Computed values

Formula  Space group  System  Method  Remark  Ru-rich equilibrium activation enthalpy of diffusion via V_Ru, with its most stable site as the zero of energy [eV]  Activation energy for Al-vacancy-mediated diffusion at equilibrium under Ru-rich conditions, referenced to the most stable site [eV]  Activation energy for Ru-vacancy-mediated diffusion at equilibrium under Al-rich conditions, referenced to the most stable site [eV]  Al-rich equilibrium activation enthalpy of diffusion via V_Al, with its most stable site as the zero of energy [eV]
RuAl  Pm-3m  dissolved Mg, chemical-potential range limited by precipitation of the pure elements or by vacancies forming spontaneously, without other compounds as competing phases  RPBE on r2SCAN geometries  the same calculation in r2SCAN missed its lab check; this route is in doubt  3.83  5.13  2.29  8.66